formula  space group  method  remark  net magnetic moment [μB/atom]
InMg2CuSe4  #121  r2SCANh  -  0.00
PdCu5Al2  Pbam  r²SCAN  -  0.00
Ag2BaSiSe4  #23  r2SCAN+rVV10  -  0.00
HfZrS6  Pm  r2SCAN+D4  -  0.00
BiSc2Se  #141  r²SCAN  -  0.00
ScZr2In  P4/mmm  r2SCAN+rVV10  -  0.00
SnIn2Se4  #66  rev-vdW-DF2  -  0.00
ZnLaPO  #166  HSE06  -  0.00
PbTlCs  #8  r²SCAN  -  0.00
Bi3Ir  #62  r2SCAN+D4  -  0.00
K2Cu5Te5  Cmcm  r2SCAN+rVV10  -  0.00
PbGe2O6  P42/mnm  r²SCAN  -  0.00
BaMn2O4  Pbcn  r2SCAN+U  -  0.00
NbTaO4  #12  r²SCAN  -  0.00
AlNaS2  #122  r²SCAN  -  0.00
FeMn3Sc2  #63  r²SCAN  the magnetic order is undecided  0.58